Simulation summary

compound; case; method; remark; E_seg(La) relative to mid-slab sites (negative if the segregated site is preferred) [eV per La]
free-standing (100) slab of polar orthorhombic (Pca21) HfO₂ with 6 cation layers; polar along c, 1×2 lateral cell, bare faces, La–F co-doping (1 La for Hf, 1 F for O) per 51 Å², at the outermost cation layer; LDA on r2SCAN+rVV10 geometries; "the same calculation in r2SCAN+rVV10 missed its lab check; the doped film is only metastable"; -2.414
isolated slab with 6 metal-atom layers built from bulk P42/nmc ZrO₂ in the (101) orientation; indexed on a 3.6 × 3.6 × 5.2 Å cell, with 2 H2O taken up on each face, doped with 1 La for Zr and 1 interstitial H per 45 Å² cell, dopants in the second cation layer; r2SCAN on r2SCAN+rVV10 geometries; the same calculation in r2SCAN+rVV10 missed its lab check; -0.417
free-standing (111) slab of polar orthorhombic (Pca21) Hf₀.₅Zr₀.₅O₂ with 6 cation layers; P ∥ c, Hf/Zr layer-ordered, 1×2 supercell, passivated by 2 OH⁻ on the +P face and 2 H⁺ on the −P face, 2 La_Hf + 1 V_O per 91 Å², dopants in the top cation layer of the +P face; LDA on r2SCAN+rVV10 geometries; "the same calculation in r2SCAN+rVV10 missed its lab check; includes a lasting rearrangement of the host"; -2.335
isolated AlN(0001) slab of 7 cation planes built from the P6_3mc wurtzite phase; 2×2 supercell, 3 OH⁻ added on the face P points toward and 3 H⁺ on the opposite face, 1 substitutional La_Al per 33 Å² in the outermost cation layer of the face P points toward; r2SCAN+rVV10; "this method missed its lab check; includes a lasting rearrangement of the host"; -5.556